DFT results

trigonal Ru5Pd2Si2Ge2 (P3m1), using the Ru5Ni2Si2Ge2 cell parameters / DFT-r2SCAN / DOS near EF (about ±0.4 eV) 0.578 states/eV per atom
orthorhombic Ti3MoCo2Si2Ge (Amm2) / DFT-PBEsol / DOS near EF (about ±0.4 eV) 0.599 states/eV per atom / ΔE vs. Pm order 46.89 meV/atom
La6Sn3O2 (I4/mmm), +0.8% biaxial strain in the (001) plane / BEEF-vdW / DOS near EF (about ±0.4 eV) 0.639 states/eV per atom / strain energy Es 1.265 meV/atom / avg. in-plane stress (+ = tension) 0.856 GPa
hexagonal ZrCr6Ge6 (P6/mmm) / SOGGA / DOS near EF (about ±0.4 eV) 0.825 states/eV per atom
trigonal ordered Zr0.75Ti0.25Sb (P-3m1) / DFT (LDA) / DOS near EF (about ±0.4 eV) 0.579 states/eV per atom
orthorhombic Sc6Zn4CdSi (Cmmm) / BEEF-vdW / DOS near EF (about ±0.4 eV) 0.765 states/eV per atom
orthorhombic Zr2TiPd2Si3 (Cmc2_1) / DFT-HSE06 / DOS near EF (about ±0.4 eV) 0.345 states/eV per atom
Ni8PdAu3 (P-6m2) / DFT-PBEsol / DOS near EF (about ±0.4 eV) 1.738 states/eV per atom / degree of spin polarisation around EF -47.57 % / largest local magnetic moment (spin contribution) 0.652 μB
Ti5W3C2N2 (C2) / DFT-r2SCAN / DOS near EF (about ±0.4 eV) 0.566 states/eV per atom
CrNi3 (I4/mmm) / DFT-PBEsol / DOS near EF (about ±0.4 eV) 1.206 states/eV per atom / largest local magnetic moment (spin contribution) 1.453 μB / magneto-crystalline anisotropy energy per atom (positive values indicate an easy axis) -0.035 meV/atom / magnetocrystalline anisotropy constant K (K > 0 for an easy axis) -0.535 MJ/m³ / mL (most magnetic element) 0.007 μB
Zr3Nb3N4O6 (Amm2) / vdW-DF-C09 (remark: doubtful: the average over energy may be far from the value at the Fermi level itself, and can even change the other way) / DOS near EF (about ±0.4 eV) 0.391 states/eV per atom
RhMnNi2Se8 (C2/m) / DFT-HSE06 (remark: not the ground state) / DOS near EF (about ±0.4 eV) 0.251 states/eV per atom / degree of spin polarisation around EF 38.80 % / largest local magnetic moment (spin contribution) 3.673 μB
WFePt6 (P4/mmm) / DFT-PBEsol / DOS near EF (about ±0.4 eV) 0.935 states/eV per atom / Hill-averaged shear modulus GH 110.6 GPa / Young's modulus (Voigt–Reuss–Hill average) 293.2 GPa / max. Γ phonon freq. (computed cell) 191.9 cm-1 / largest local magnetic moment (spin contribution) 3.182 μB / νH 0.326
trigonal MgTlO6Br (P312) / r2SCAN-L / DOS near EF (about ±0.4 eV) 0.494 states/eV per atom
triclinic SrCaIrAuIn4 (P1) / DFT-r2SCAN / DOS near EF (about ±0.4 eV) 0.438 states/eV per atom
monoclinic Ta2Hf3CrN6 (C2/m) / DFT-r2SCAN / DOS near EF (about ±0.4 eV) 0.349 states/eV per atom
monoclinic Pd3TiTeSe7 (Cm) / HSE06+D3(BJ) / DOS near EF (about ±0.4 eV) 0.230 states/eV per atom
monoclinic In5BN5P (Cm) / TM / DOS near EF (about ±0.4 eV) 0.041 states/eV per atom
monoclinic C4H6Se4 (P2_1/c) / rVV10 / DOS near EF (about ±0.4 eV) 0.180 states/eV per atom
trigonal Ba3Fe2PbO9 (P-3m1) / DFT-r2SCAN (remark: not the ground state) / DOS near EF (about ±0.4 eV) 0.114 states/eV per atom / largest local magnetic moment (spin contribution) 3.377 μB
tetragonal MnPt7 (I4/mmm) / mBEEF / DOS near EF (about ±0.4 eV) 1.042 states/eV per atom / largest local magnetic moment (spin contribution) 4.200 μB
orthorhombic La4BiSe2S (Fmmm) / WC / DOS near EF (about ±0.4 eV) 0.596 states/eV per atom
monoclinic TaNb2Mo8 (C2/m), +2% biaxial strain in (001), no Poisson relaxation / r2SCAN+SOC / DOS near EF (about ±0.4 eV) 0.508 states/eV per atom
tetragonal MnIr4CuCd2 (P4/mmm) / DFT-PBEsol (remark: doubtful: it relaxed to a cell whose proportions differ from the given one's by over 8%) / DOS near EF (about ±0.4 eV) 1.050 states/eV per atom / largest local magnetic moment (spin contribution) 2.829 μB